First-principles data

HZO (#7), zirconium-site lanthanum, polar orthorhombic phase, Hf and Zr in alternate (001) planes, charge +1, spin 1, about C1 symmetry, nucleus: Zr with 7 O at 2.02 to 2.28 Å, 7.23 Å from the atom with the most spin by DD-PBE0 on HSE06 geometries (remark: a lower, rearranged state exists; the defect's images may have set the spin's place) → C_Q(⁹¹Zr) 35.3 MHz, Voronoi atomic spin population ρ -0.012 electrons
monoclinic ZrO2 (P21/c), Nb on Zr's site next to interstitial F, charge -2, spin 1, about C1 symmetry, nucleus: Zr with 7 O at 2.08 to 2.25 Å, 3.51 Å from the atom with the most spin by DD-PBE0 on HSE06 geometries (remark: not checked against measurements) → C_Q(⁹¹Zr) -17.3 MHz